Relaxed structures from a DFT study of Be on Ga's site next to interstitial Li in Ga2O3 (C2/m)

They can include metastable forms and reference structures, such as a clean host or a free molecule. Learned potentials proposed many of the starting structures, and made any amorphous part.

A periodic cell (BeGa67LiO102, charge +1, net moment 1 μB), relaxed in HSE06:
171
Lattice="-3.3664 -4.563 -11.2802 -1.3865 -12.168 5.6401 -10.8923 6.084 -5.6401" pbc="T T T"
Ga -13.58 1.518 -15.257
Ga -13.437 -1.472 -15.227
O -13.046 -4.582 -13.451
O -13.101 1.523 -13.484
O -13.047 -1.507 -13.45
Ga -10.192 -3.038 -12.949
Ga -10.224 -0.005 -12.946
O -9.209 -4.562 -12.655
O -9.214 -1.512 -12.656
Ga -13.428 -6.098 -12.305
Ga -13.397 -3.047 -12.306
Ga -13.426 0.009 -12.305
O -11.537 -6.105 -11.631
O -5.418 -4.589 -11.636
O -11.522 -3.051 -11.633
O -11.545 0.002 -11.626
O -13.611 -7.609 -10.91
O -7.458 -6.146 -10.905
O -13.588 -4.57 -10.908
O -7.461 -3.062 -10.918
O -13.588 -1.527 -10.907
Ga -11.718 -10.643 -10.248
Ga -11.714 -7.61 -10.239
Ga -5.584 -6.102 -10.222
Ga -11.692 -4.579 -10.221
Ga -5.586 -3.053 -10.229
Ga -11.694 -1.532 -10.229
Ga -11.717 1.516 -10.226
O -9.816 -10.5 -9.864
O -9.814 -7.751 -9.858
O -3.658 -6.116 -9.888
O -9.778 -4.638 -9.911
O -9.782 -1.552 -9.904
O -9.802 1.511 -9.887
Ga -8.838 -6.212 -9.626
Ga -8.812 -3.098 -9.624
Ga -8.81 -0.019 -9.626
Be -9.542 -9.126 -9.19
O -12.051 -12.164 -9.085
O -5.885 -7.716 -9.079
O -12.052 -6.094 -9.072
O -5.911 -4.593 -9.07
O -12.026 -3.053 -9.071
O -5.913 -1.527 -9.081
O -12.042 -0.008 -9.07
O -12.062 3.04 -9.068
O -12.014 -9.127 -9.05
Li -7.205 -9.125 -9.038
O -8.362 -12.126 -7.858
O -8.6 -9.126 -7.925
O -8.347 -0.007 -7.85
O -8.367 -6.123 -7.849
O -8.35 -3.065 -7.847
Ga -5.456 -13.686 -7.297
Ga -5.402 -10.644 -7.279
Ga -11.646 -9.125 -7.252
Ga -5.403 -7.611 -7.276
Ga -11.614 -6.078 -7.296
Ga -5.46 -4.57 -7.293
Ga -11.585 -3.042 -7.293
Ga -5.447 -1.524 -7.308
Ga -11.549 -0.004 -7.317
Ga -11.561 3.042 -7.318
O -4.451 -12.17 -7.02
O -10.65 -10.648 -6.978
O -4.41 -9.128 -7.01
O -10.652 -7.603 -6.973
O -4.45 -6.084 -7.018
O -10.608 -4.568 -7.002
O -4.471 -3.051 -7.013
O -10.592 -1.525 -6.994
O -10.588 1.523 -6.982
O -10.607 4.566 -6.995
Ga -8.687 -13.666 -6.707
Ga -8.734 -10.643 -6.679
Ga -8.735 -7.609 -6.675
Ga -8.692 -4.583 -6.697
Ga -2.567 -3.043 -6.683
Ga -8.666 -1.536 -6.695
Ga -8.658 1.52 -6.696
O -6.807 -10.613 -6.053
O -6.808 -7.643 -6.051
O -6.806 -13.678 -6.01
O -12.973 -9.126 -5.973
O -12.954 -6.072 -5.995
O -6.804 -4.582 -6.001
O -6.782 -1.532 -6.008
O -6.77 1.531 -6.02
O -8.851 -12.162 -5.284
O -8.863 -9.128 -5.288
O -8.857 -6.093 -5.273
O -2.72 -4.57 -5.273
O -8.851 -3.043 -5.271
O -2.72 -1.512 -5.276
O -8.801 -0.01 -5.292
O -8.804 3.064 -5.293
Ga -6.963 -12.174 -4.602
Ga -6.952 -9.127 -4.621
Ga -13.115 -7.596 -4.583
Ga -6.969 -6.077 -4.589
Ga -6.967 -3.04 -4.583
Ga -6.923 0.01 -4.61
Ga -6.918 3.059 -4.611
O -5.061 -15.215 -4.27
O -5.047 -12.164 -4.285
O -5.036 -9.129 -4.284
O -11.2 -7.61 -4.255
O -5.048 -6.093 -4.28
O -11.197 -4.558 -4.27
O -5.048 -3.026 -4.264
O -11.179 -1.489 -4.253
O -5.025 0.038 -4.27
O -10.984 1.522 -4.227
Ga -4.069 -13.692 -3.98
Ga -4.047 -10.65 -3.98
Ga -10.202 -9.13 -3.981
Ga -4.05 -7.609 -3.987
Ga -10.213 -6.085 -3.983
Ga -4.074 -4.559 -3.991
Ga -10.208 -3.039 -3.983
Ga -4.062 -1.498 -3.984
Ga -10.069 -0.048 -3.947
O -7.288 -10.646 -3.46
O -7.292 -7.61 -3.459
O -7.285 -4.561 -3.422
O -7.293 -1.503 -3.441
O -7.276 1.536 -3.449
O -3.603 -13.695 -2.205
O -3.593 -10.646 -2.204
O -9.734 -9.123 -2.21
O -3.582 -7.607 -2.21
O -9.751 -6.084 -2.21
O -3.606 -4.559 -2.216
O -9.746 -3.041 -2.208
O -3.589 -1.507 -2.206
O -3.595 1.541 -2.207
Ga -6.82 -10.644 -1.685
Ga -6.839 -7.607 -1.683
Ga -6.847 -1.51 -1.665
Ga -6.847 -4.56 -1.633
O -5.845 -12.169 -1.383
O -5.839 -9.119 -1.388
O -5.857 -6.087 -1.372
O -12.002 -4.561 -1.368
O -5.863 -3.032 -1.363
Ga -10.066 -7.599 -1.05
Ga -3.954 -6.101 -1.089
Ga -10.086 -4.564 -1.052
Ga -3.96 -3.015 -1.087
Ga -3.937 -12.168 -1.048
Ga -3.931 -9.127 -1.045
Ga -3.936 0.017 -1.046
O -2.044 -9.092 -0.359
O -8.167 -7.583 -0.375
O -2.015 -6.025 -0.355
O -8.214 -4.565 -0.37
O -2.022 -3.1 -0.352
O -4.109 -4.561 0.288
O -4.095 -10.615 0.362
O -4.087 -7.539 0.369
O -10.248 -6.085 0.371
Ga -1.856 -4.563 0.958
Ga -2.216 -10.635 1.052
Ga -2.21 -7.586 1.053
O -6.403 -9.048 1.359
Ga -5.467 -7.472 1.647
Ga -5.439 -10.587 1.658
O -2.555 -12.158 2.212
O -2.541 -9.095 2.206
O -2.517 -5.973 2.198
Ga -2.093 -12.168 3.985

A periodic cell (BeGa67LiO102), relaxed in HSE06:
171
Lattice="-3.3664 -4.563 -11.2802 -1.3865 -12.168 5.6401 -10.8923 6.084 -5.6401" pbc="T T T"
Ga -13.568 1.524 -15.255
O -13.082 -4.568 -13.475
O -13.086 -1.519 -13.472
O -13.107 1.527 -13.479
Ga -10.224 -0.007 -12.952
Ga -10.196 -3.043 -12.947
O -9.22 -1.516 -12.655
O -9.215 -4.563 -12.647
Ga -13.43 -6.089 -12.319
Ga -13.418 -3.045 -12.313
Ga -13.435 0.004 -12.315
O -11.544 -6.095 -11.638
O -5.413 -4.568 -11.639
O -11.535 -3.05 -11.64
O -11.552 -0.006 -11.642
O -13.615 -7.601 -10.913
O -7.461 -6.126 -10.891
O -13.593 -4.566 -10.912
O -7.463 -3.059 -10.918
O -13.595 -1.525 -10.903
Ga -11.728 -10.641 -10.239
Ga -11.728 -7.612 -10.232
Ga -5.575 -6.104 -10.222
Ga -11.7 -4.58 -10.225
Ga -5.582 -3.052 -10.234
Ga -11.699 -1.537 -10.238
Ga -11.716 1.515 -10.235
O -3.655 -6.093 -9.89
O -9.787 -4.64 -9.906
O -9.783 -1.559 -9.91
O -9.796 1.506 -9.902
O -9.846 -10.515 -9.849
O -9.845 -7.741 -9.844
Ga -8.841 -6.217 -9.627
Ga -8.811 -3.104 -9.625
Ga -8.81 -0.025 -9.627
Be -9.474 -9.129 -9.258
O -12.068 -12.168 -9.084
O -12.08 -9.127 -9.053
Li -7.202 -9.126 -9.069
O -5.9 -7.678 -9.071
O -12.07 -6.09 -9.07
O -5.905 -4.581 -9.072
O -12.033 -3.054 -9.072
O -5.909 -1.523 -9.083
O -12.024 -0.014 -9.087
O -12.041 3.042 -9.083
O -8.376 -12.138 -7.856
O -8.59 -9.13 -7.942
O -8.338 -3.074 -7.85
O -8.343 -0.013 -7.853
O -8.375 -6.123 -7.849
Ga -5.452 -13.686 -7.299
Ga -5.41 -10.648 -7.296
Ga -11.644 -9.127 -7.273
Ga -5.411 -7.608 -7.291
Ga -11.616 -6.081 -7.298
Ga -5.459 -4.568 -7.295
Ga -11.59 -3.049 -7.293
Ga -5.451 -1.52 -7.307
Ga -11.53 -0.022 -7.332
Ga -11.537 3.056 -7.332
O -4.452 -12.172 -7.011
O -10.652 -10.649 -6.984
O -4.43 -9.129 -6.995
O -10.653 -7.606 -6.978
O -4.454 -6.081 -7.012
O -10.608 -4.574 -7.004
O -4.474 -3.046 -7.013
O -10.569 -1.548 -7.016
O -10.579 1.518 -7.019
O -10.578 4.582 -7.02
Ga -8.691 -13.679 -6.705
Ga -8.733 -10.644 -6.692
Ga -8.732 -7.617 -6.687
Ga -8.691 -4.587 -6.697
Ga -2.569 -3.039 -6.677
Ga -8.663 -1.543 -6.695
Ga -8.665 1.516 -6.694
O -6.809 -10.618 -6.052
O -6.805 -13.678 -6.013
O -12.969 -9.124 -5.985
O -6.812 -7.644 -6.049
O -12.955 -6.075 -5.996
O -6.804 -4.584 -6.002
O -6.789 -1.528 -6.007
O -6.781 1.526 -6.016
O -8.852 -12.166 -5.285
O -8.863 -9.13 -5.297
O -8.854 -6.095 -5.275
O -2.718 -4.568 -5.275
O -8.844 -3.051 -5.271
O -2.726 -1.512 -5.265
O -8.824 -0.006 -5.283
O -8.829 3.049 -5.288
Ga -6.964 -12.169 -4.607
Ga -6.948 -9.124 -4.625
Ga -13.113 -7.596 -4.59
Ga -6.966 -6.079 -4.587
Ga -6.963 -3.047 -4.577
Ga -6.94 0.003 -4.6
Ga -6.939 3.054 -4.606
O -5.052 -15.208 -4.27
O -5.049 -12.158 -4.28
O -5.036 -9.12 -4.271
O -11.193 -7.611 -4.263
O -5.051 -6.089 -4.287
O -11.191 -4.562 -4.27
O -5.049 -3.032 -4.276
O -11.177 -1.511 -4.254
O -5.033 0.026 -4.265
O -11.106 1.522 -4.275
Ga -4.067 -13.684 -3.976
Ga -4.049 -10.642 -3.977
Ga -10.2 -9.134 -3.987
Ga -4.049 -7.597 -3.961
Ga -10.206 -6.087 -3.983
Ga -4.071 -4.56 -3.983
Ga -10.198 -3.044 -3.982
Ga -4.063 -1.509 -3.956
Ga -10.147 -0.015 -3.973
Ga -10.147 3.06 -3.972
O -7.291 -10.642 -3.461
O -7.293 -7.611 -3.455
O -7.283 -4.564 -3.415
O -7.289 -1.513 -3.434
O -7.28 1.53 -3.445
O -3.616 -13.684 -2.197
O -3.603 -10.637 -2.2
O -9.729 -9.127 -2.215
O -3.605 -7.579 -2.183
O -9.733 -6.08 -2.213
O -3.582 -4.561 -2.23
O -9.741 -3.041 -2.207
O -3.612 -1.538 -2.18
O -3.606 1.529 -2.206
Ga -6.832 -10.64 -1.683
Ga -6.832 -7.599 -1.677
Ga -6.833 -1.523 -1.658
Ga -6.837 -4.562 -1.62
O -5.855 -12.164 -1.38
O -5.849 -9.12 -1.38
O -5.856 -6.085 -1.355
O -11.995 -4.56 -1.37
O -5.857 -3.04 -1.347
Ga -10.058 -7.599 -1.055
Ga -10.081 -4.563 -1.053
Ga -3.947 -12.157 -1.039
Ga -3.937 -9.103 -1.041
Ga -3.94 -6.034 -1.001
Ga -3.941 -3.087 -0.999
Ga -3.935 -0.01 -1.043
O -2.045 -9.116 -0.359
O -8.175 -7.593 -0.374
O -1.956 -6.124 -0.382
O -8.217 -4.562 -0.365
O -1.959 -3.001 -0.38
O -3.947 -4.564 0.316
O -4.103 -10.622 0.366
O -4.094 -7.563 0.383
O -10.247 -6.085 0.364
Ga -2.032 -4.563 0.833
Ga -2.216 -10.635 1.05
Ga -2.205 -7.586 1.052
O -6.419 -9.056 1.365
Ga -5.476 -7.477 1.647
Ga -5.451 -10.596 1.658
O -2.55 -12.16 2.211
O -2.538 -9.106 2.207
O -2.533 -6.014 2.205
Ga -2.089 -12.166 3.986

A periodic cell (BeGa67LiO102, charge +1, net moment 1 μB), relaxed in DD-r2SCAN (26.5% exact exchange):
171
Lattice="-3.3153 -4.5262 -11.2031 -1.3831 -12.0698 5.6015 -10.7797 6.0349 -5.6015" pbc="T T T"
Ga -13.424 1.506 -15.152
Ga -13.277 -1.459 -15.12
O -12.893 -4.545 -13.357
O -12.894 -1.495 -13.356
O -12.95 1.51 -13.391
Ga -10.082 -3.015 -12.861
Ga -10.115 -0.007 -12.858
O -9.101 -4.527 -12.572
O -9.106 -1.501 -12.573
Ga -13.281 -6.05 -12.22
Ga -13.251 -3.022 -12.22
Ga -13.28 0.009 -12.219
O -5.346 -4.552 -11.552
O -11.409 -6.057 -11.547
O -11.393 -3.027 -11.549
O -11.417 0.002 -11.541
O -13.47 -7.548 -10.839
O -7.373 -6.094 -10.835
O -13.446 -4.533 -10.837
O -7.377 -3.036 -10.847
O -13.447 -1.515 -10.835
Ga -11.597 -10.558 -10.178
Ga -11.592 -7.549 -10.169
Ga -5.516 -6.052 -10.153
Ga -11.569 -4.542 -10.152
Ga -5.52 -3.028 -10.16
Ga -11.571 -1.519 -10.158
Ga -11.594 1.504 -10.155
O -9.713 -10.421 -9.797
O -9.711 -7.685 -9.792
O -3.61 -6.068 -9.818
O -9.673 -4.6 -9.841
O -9.678 -1.539 -9.833
O -9.698 1.499 -9.817
Ga -8.736 -6.161 -9.562
Ga -8.711 -3.072 -9.558
Ga -8.708 -0.018 -9.559
Be -9.433 -9.054 -9.13
O -11.935 -12.068 -9.023
O -11.904 -9.055 -8.989
Li -7.122 -9.051 -8.974
O -5.817 -7.654 -9.018
O -11.934 -6.045 -9.01
O -5.849 -4.555 -9.008
O -11.908 -3.028 -9.008
O -5.852 -1.514 -9.019
O -11.925 -0.008 -9.006
O -11.945 3.015 -9.004
O -8.501 -9.053 -7.866
O -8.265 -12.03 -7.805
O -8.269 -6.073 -7.798
O -8.252 -3.04 -7.794
O -8.249 -0.007 -7.798
Ga -5.39 -1.51 -7.259
Ga -11.439 -0.004 -7.265
Ga -11.45 3.017 -7.266
Ga -5.399 -13.577 -7.247
Ga -5.345 -10.56 -7.229
Ga -11.535 -9.053 -7.205
Ga -5.346 -7.547 -7.226
Ga -11.5 -6.029 -7.247
Ga -5.404 -4.532 -7.243
Ga -11.47 -3.019 -7.243
O -4.397 -12.074 -6.975
O -4.358 -9.054 -6.966
O -4.396 -6.033 -6.972
O -10.496 -4.532 -6.957
O -4.417 -3.026 -6.967
O -10.496 4.528 -6.95
O -10.541 -10.563 -6.934
O -10.542 -7.543 -6.929
O -10.481 -1.513 -6.949
O -10.48 1.51 -6.936
Ga -8.596 -13.557 -6.66
Ga -8.6 -4.545 -6.652
Ga -8.642 -10.558 -6.632
Ga -8.643 -7.547 -6.628
Ga -2.533 -3.018 -6.636
Ga -8.575 -1.523 -6.649
Ga -8.568 1.508 -6.649
O -6.732 -13.568 -5.965
O -6.734 -10.528 -6.009
O -6.734 -7.58 -6.006
O -6.73 -4.545 -5.956
O -6.707 -1.52 -5.963
O -6.695 1.519 -5.975
O -12.841 -9.052 -5.928
O -12.821 -6.023 -5.95
O -8.764 -12.063 -5.252
O -8.775 -9.054 -5.254
O -8.714 -0.011 -5.261
O -8.716 3.038 -5.262
O -8.769 -6.045 -5.242
O -2.691 -4.533 -5.239
O -8.763 -3.019 -5.24
O -2.691 -1.5 -5.244
Ga -6.894 -12.075 -4.571
Ga -6.884 -9.054 -4.589
Ga -12.988 -7.535 -4.552
Ga -6.9 -6.029 -4.559
Ga -6.898 -3.016 -4.553
Ga -6.854 0.009 -4.581
Ga -6.849 3.032 -4.581
O -4.997 -12.066 -4.253
O -4.987 -9.057 -4.253
O -5.011 -15.092 -4.238
O -11.092 -7.549 -4.224
O -4.998 -6.044 -4.248
O -11.088 -4.522 -4.239
O -4.998 -3.002 -4.231
O -11.069 -1.475 -4.222
O -4.975 0.037 -4.238
O -10.87 1.509 -4.194
Ga -4.022 -13.581 -3.951
Ga -4 -10.564 -3.951
Ga -10.097 -9.057 -3.953
Ga -4.004 -7.549 -3.959
Ga -10.107 -6.036 -3.956
Ga -4.028 -4.523 -3.961
Ga -10.103 -3.015 -3.957
Ga -4.014 -1.487 -3.956
Ga -9.961 -0.049 -3.918
O -7.224 -10.56 -3.435
O -7.229 -7.549 -3.435
O -7.221 -4.525 -3.399
O -7.23 -1.491 -3.418
O -7.215 1.522 -3.426
O -3.56 -13.584 -2.19
O -3.55 -10.56 -2.189
O -9.633 -9.05 -2.195
O -3.538 -7.548 -2.196
O -9.65 -6.035 -2.196
O -3.565 -4.523 -2.198
O -9.645 -3.017 -2.194
O -3.544 -1.494 -2.192
O -3.551 1.527 -2.191
Ga -6.76 -10.557 -1.674
Ga -6.78 -7.545 -1.672
Ga -6.788 -1.499 -1.654
Ga -6.787 -4.524 -1.623
O -5.788 -12.07 -1.376
O -5.782 -9.044 -1.381
O -5.799 -6.038 -1.366
O -11.886 -4.525 -1.361
O -5.805 -3.008 -1.358
Ga -3.914 -6.055 -1.082
Ga -3.92 -2.988 -1.081
Ga -3.899 -12.07 -1.039
Ga -3.893 -9.054 -1.036
Ga -9.972 -7.538 -1.044
Ga -9.99 -4.528 -1.045
Ga -3.898 0.016 -1.037
O -2.023 -9.019 -0.352
O -8.09 -7.522 -0.369
O -8.137 -4.528 -0.364
O -2.001 -5.973 -0.349
O -2.008 -3.078 -0.346
O -4.094 -4.525 0.292
O -4.062 -10.531 0.357
O -4.053 -7.481 0.362
O -10.159 -6.038 0.364
Ga -2.2 -10.55 1.044
Ga -2.194 -7.526 1.045
Ga -1.839 -4.526 0.956
O -6.349 -8.977 1.353
Ga -5.388 -10.503 1.648
Ga -5.416 -7.413 1.635
O -2.545 -12.06 2.197
O -2.531 -9.022 2.192
O -2.501 -5.925 2.182
Ga -2.087 -12.07 3.957

A periodic cell (BeGa67LiO102), relaxed in DD-r2SCAN (26.5% exact exchange):
171
Lattice="-3.3153 -4.5262 -11.2031 -1.3831 -12.0698 5.6015 -10.7797 6.0349 -5.6015" pbc="T T T"
Ga -13.356 -1.49 -15.146
Ga -13.41 1.514 -15.148
O -12.93 -4.53 -13.382
O -12.933 -1.505 -13.379
O -12.953 1.516 -13.386
Ga -10.085 -3.018 -12.858
Ga -10.112 -0.007 -12.863
O -9.106 -4.526 -12.562
O -9.111 -1.504 -12.57
Ga -13.282 -6.04 -12.234
Ga -13.27 -3.019 -12.227
Ga -13.287 0.005 -12.228
O -11.415 -6.046 -11.554
O -5.341 -4.53 -11.554
O -11.405 -3.025 -11.556
O -11.422 -0.005 -11.557
O -13.473 -7.539 -10.842
O -7.374 -6.072 -10.819
O -13.451 -4.529 -10.839
O -7.378 -3.032 -10.846
O -13.453 -1.512 -10.831
Ga -11.606 -10.555 -10.169
Ga -11.605 -7.551 -10.162
Ga -5.506 -6.051 -10.152
Ga -11.575 -4.542 -10.155
Ga -5.514 -3.026 -10.163
Ga -11.574 -1.523 -10.167
Ga -11.591 1.504 -10.165
O -9.739 -10.435 -9.783
O -9.739 -7.673 -9.779
O -3.606 -6.042 -9.818
O -9.681 -4.599 -9.835
O -9.677 -1.545 -9.838
O -9.691 1.495 -9.831
Ga -8.738 -6.164 -9.562
Ga -8.708 -3.076 -9.557
Ga -8.708 -0.024 -9.56
Be -9.351 -9.055 -9.21
O -11.949 -12.07 -9.021
O -11.966 -9.053 -8.992
Li -7.111 -9.052 -8.997
O -5.829 -7.613 -9.006
O -11.951 -6.04 -9.007
O -5.842 -4.542 -9.008
O -11.914 -3.029 -9.009
O -5.847 -1.508 -9.019
O -11.906 -0.013 -9.023
O -11.923 3.018 -9.02
O -8.489 -9.055 -7.884
O -8.277 -12.041 -7.802
O -8.276 -6.071 -7.796
O -8.241 -3.047 -7.796
O -8.244 -0.011 -7.798
Ga -5.393 -1.506 -7.256
Ga -11.42 -0.021 -7.28
Ga -11.426 3.031 -7.281
Ga -5.395 -13.577 -7.248
Ga -5.35 -10.563 -7.242
Ga -11.528 -9.053 -7.227
Ga -5.35 -7.543 -7.237
Ga -11.501 -6.031 -7.247
Ga -5.401 -4.528 -7.244
Ga -11.475 -3.024 -7.242
O -4.397 -12.076 -6.964
O -4.399 -6.028 -6.964
O -10.496 -4.536 -6.958
O -4.419 -3.019 -6.966
O -10.459 -1.533 -6.97
O -10.47 1.507 -6.972
O -10.468 4.544 -6.974
O -10.54 -10.563 -6.939
O -4.376 -9.054 -6.947
O -10.541 -7.544 -6.933
Ga -8.598 -13.569 -6.657
Ga -8.597 -4.549 -6.65
Ga -8.639 -10.558 -6.645
Ga -8.638 -7.554 -6.641
Ga -2.533 -3.013 -6.629
Ga -8.571 -1.528 -6.647
Ga -8.574 1.505 -6.646
O -6.729 -13.567 -5.967
O -6.734 -10.533 -6.006
O -6.736 -7.579 -6.004
O -6.729 -4.545 -5.956
O -6.714 -1.515 -5.961
O -6.707 1.515 -5.97
O -12.835 -9.049 -5.94
O -12.821 -6.025 -5.95
O -8.764 -12.066 -5.252
O -8.774 -9.055 -5.263
O -8.737 -0.006 -5.251
O -8.742 3.024 -5.255
O -8.766 -6.045 -5.242
O -2.687 -4.531 -5.239
O -8.756 -3.026 -5.239
O -2.696 -1.499 -5.232
Ga -6.894 -12.07 -4.575
Ga -6.879 -9.049 -4.592
Ga -12.984 -7.534 -4.559
Ga -6.896 -6.03 -4.556
Ga -6.87 0.003 -4.569
Ga -6.87 3.029 -4.574
Ga -6.892 -3.022 -4.546
O -4.999 -6.04 -4.253
O -5.001 -15.083 -4.236
O -4.998 -12.058 -4.247
O -4.986 -9.045 -4.239
O -11.083 -7.549 -4.23
O -11.081 -4.525 -4.237
O -4.998 -3.007 -4.242
O -11.067 -1.499 -4.222
O -4.982 0.025 -4.232
O -10.997 1.51 -4.242
Ga -10.094 -9.06 -3.959
Ga -10.1 -6.038 -3.955
Ga -4.022 -4.523 -3.951
Ga -10.091 -3.019 -3.954
Ga -4.018 -13.571 -3.947
Ga -4.001 -10.554 -3.948
Ga -4 -7.535 -3.931
Ga -4.014 -1.498 -3.926
Ga -10.041 -0.015 -3.944
O -7.227 -10.555 -3.435
O -7.229 -7.549 -3.43
O -7.219 -4.527 -3.39
O -7.225 -1.5 -3.41
O -7.216 1.518 -3.42
O -3.572 -13.572 -2.181
O -3.558 -10.55 -2.183
O -9.627 -9.053 -2.199
O -3.56 -7.517 -2.167
O -9.632 -6.031 -2.198
O -3.538 -4.524 -2.209
O -9.639 -3.017 -2.192
O -3.567 -1.525 -2.164
O -3.561 1.516 -2.19
Ga -6.772 -10.552 -1.671
Ga -6.773 -7.537 -1.665
Ga -6.776 -4.525 -1.609
Ga -6.773 -1.51 -1.646
O -5.797 -12.063 -1.372
O -5.791 -9.045 -1.371
O -11.879 -4.524 -1.362
O -5.797 -6.036 -1.35
O -5.799 -3.015 -1.342
Ga -3.909 -12.058 -1.029
Ga -3.898 -9.029 -1.031
Ga -9.963 -7.539 -1.046
Ga -3.903 -5.986 -0.99
Ga -9.985 -4.527 -1.045
Ga -3.904 -3.06 -0.988
Ga -3.896 -0.01 -1.033
O -2.024 -9.042 -0.351
O -8.097 -7.532 -0.367
O -1.941 -6.073 -0.374
O -8.139 -4.525 -0.359
O -1.944 -2.978 -0.371
O -3.924 -4.526 0.323
O -4.069 -10.537 0.361
O -4.059 -7.504 0.379
O -10.157 -6.036 0.358
Ga -2.02 -4.525 0.835
Ga -2.2 -10.549 1.044
Ga -2.188 -7.526 1.047
O -6.365 -8.984 1.36
Ga -5.399 -10.511 1.649
Ga -5.424 -7.419 1.636
O -2.539 -12.062 2.197
O -2.527 -9.033 2.194
O -2.514 -5.966 2.193
Ga -2.084 -12.068 3.959

A periodic cell (BeGa67LiO102), relaxed in r2SCAN:
171
Lattice="-3.3555 -4.5596 -11.2827 -1.3864 -12.1589 5.6413 -10.8701 6.0794 -5.6413" pbc="T T T"
Ga -13.478 -1.5 -15.251
Ga -13.532 1.525 -15.254
O -13.038 -4.564 -13.476
O -13.042 -1.516 -13.473
O -13.061 1.527 -13.48
Ga -10.179 -3.041 -12.952
Ga -10.208 -0.007 -12.957
O -9.193 -4.56 -12.653
O -9.198 -1.515 -12.662
Ga -13.399 -6.085 -12.322
Ga -13.388 -3.041 -12.314
Ga -13.405 0.006 -12.316
O -11.517 -6.09 -11.634
O -5.397 -4.564 -11.633
O -11.507 -3.047 -11.636
O -11.525 -0.005 -11.637
O -13.59 -7.595 -10.921
O -7.447 -6.118 -10.898
O -13.569 -4.562 -10.918
O -7.45 -3.054 -10.926
O -13.571 -1.522 -10.91
Ga -11.706 -10.633 -10.241
Ga -11.706 -7.605 -10.234
Ga -5.562 -6.096 -10.222
Ga -11.678 -4.575 -10.226
Ga -5.57 -3.047 -10.234
Ga -11.677 -1.534 -10.238
Ga -11.693 1.516 -10.236
O -9.825 -10.509 -9.852
O -3.646 -6.086 -9.886
O -9.769 -4.633 -9.903
O -9.765 -1.556 -9.906
O -9.779 1.506 -9.897
O -9.825 -7.733 -9.848
Ga -8.821 -6.209 -9.628
Ga -8.788 -3.099 -9.623
Ga -8.787 -0.024 -9.625
Be -9.436 -9.122 -9.271
O -12.062 -12.16 -9.086
O -12.077 -9.12 -9.057
Li -7.174 -9.118 -9.059
O -5.892 -7.668 -9.071
O -12.063 -6.084 -9.072
O -5.908 -4.575 -9.072
O -12.027 -3.05 -9.073
O -5.913 -1.519 -9.084
O -12.02 -0.012 -9.087
O -12.036 3.041 -9.084
O -8.344 -12.129 -7.857
O -8.566 -9.122 -7.942
O -8.342 -6.117 -7.852
O -8.305 -3.07 -7.851
O -8.309 -0.012 -7.853
Ga -5.446 -13.677 -7.301
Ga -5.399 -10.642 -7.296
Ga -11.627 -9.12 -7.28
Ga -5.4 -7.598 -7.291
Ga -11.6 -6.075 -7.301
Ga -5.452 -4.561 -7.298
Ga -11.573 -3.046 -7.295
Ga -5.444 -1.517 -7.311
Ga -11.516 -0.022 -7.335
Ga -11.522 3.054 -7.336
O -4.439 -12.166 -7.014
O -10.632 -10.641 -6.988
O -4.418 -9.121 -6.998
O -10.633 -7.599 -6.982
O -4.441 -6.072 -7.015
O -10.586 -4.569 -7.01
O -4.462 -3.041 -7.018
O -10.548 -1.545 -7.022
O -10.56 1.518 -7.023
O -10.557 4.578 -7.025
Ga -8.674 -13.669 -6.705
Ga -8.716 -10.635 -6.694
Ga -8.715 -7.61 -6.689
Ga -8.673 -4.583 -6.699
Ga -2.562 -3.035 -6.677
Ga -8.646 -1.54 -6.696
Ga -8.649 1.515 -6.694
O -6.789 -13.668 -6.007
O -6.793 -10.611 -6.046
O -12.941 -9.116 -5.98
O -6.795 -7.635 -6.044
O -12.928 -6.069 -5.989
O -6.788 -4.579 -5.997
O -6.773 -1.527 -6.001
O -6.766 1.525 -6.01
O -8.839 -12.156 -5.291
O -8.849 -9.122 -5.302
O -8.841 -6.09 -5.282
O -2.715 -4.563 -5.279
O -8.831 -3.049 -5.279
O -2.724 -1.51 -5.271
O -8.812 -0.006 -5.291
O -8.816 3.046 -5.295
Ga -6.952 -12.158 -4.607
Ga -6.937 -9.116 -4.624
Ga -13.09 -7.59 -4.59
Ga -6.955 -6.075 -4.589
Ga -6.951 -3.045 -4.578
Ga -6.928 0.002 -4.6
Ga -6.928 3.051 -4.606
O -5.044 -15.195 -4.265
O -5.041 -12.147 -4.275
O -5.029 -9.112 -4.266
O -11.175 -7.605 -4.257
O -5.043 -6.084 -4.281
O -11.172 -4.559 -4.264
O -5.042 -3.03 -4.27
O -5.026 0.025 -4.26
O -11.086 1.521 -4.269
O -11.158 -1.511 -4.25
Ga -4.053 -13.672 -3.973
Ga -4.037 -10.632 -3.973
Ga -10.177 -9.127 -3.984
Ga -4.036 -7.591 -3.956
Ga -10.183 -6.082 -3.98
Ga -4.058 -4.557 -3.977
Ga -10.173 -3.042 -3.98
Ga -4.05 -1.509 -3.952
Ga -10.123 -0.016 -3.97
O -7.296 -10.633 -3.46
O -7.298 -7.605 -3.455
O -7.288 -4.561 -3.417
O -7.294 -1.512 -3.435
O -7.286 1.528 -3.445
O -3.593 -13.672 -2.196
O -3.579 -10.628 -2.198
O -9.695 -9.12 -2.214
O -3.582 -7.572 -2.181
O -9.699 -6.076 -2.213
O -3.559 -4.558 -2.225
O -9.706 -3.039 -2.207
O -3.589 -1.537 -2.178
O -3.583 1.527 -2.205
Ga -6.826 -10.63 -1.685
Ga -6.826 -7.592 -1.68
Ga -6.827 -1.522 -1.661
Ga -6.831 -4.558 -1.625
O -5.844 -12.152 -1.383
O -5.838 -9.112 -1.383
O -5.844 -6.079 -1.36
O -11.972 -4.557 -1.374
O -5.845 -3.038 -1.352
Ga -10.041 -7.594 -1.055
Ga -10.062 -4.56 -1.053
Ga -3.941 -12.147 -1.037
Ga -3.93 -9.095 -1.039
Ga -3.934 -6.03 -0.997
Ga -3.935 -3.084 -0.996
Ga -3.928 -0.01 -1.042
O -2.04 -9.108 -0.35
O -8.159 -7.588 -0.368
O -1.955 -6.119 -0.376
O -8.201 -4.558 -0.36
O -1.958 -2.998 -0.374
O -3.956 -4.559 0.326
O -4.101 -10.614 0.362
O -4.091 -7.559 0.38
O -10.234 -6.081 0.358
Ga -2.029 -4.558 0.837
Ga -2.215 -10.627 1.052
Ga -2.204 -7.582 1.056
O -6.412 -9.051 1.372
Ga -5.466 -7.473 1.65
Ga -5.439 -10.589 1.663
O -2.566 -12.151 2.213
O -2.553 -9.1 2.21
O -2.536 -6.011 2.208
Ga -2.094 -12.157 3.985
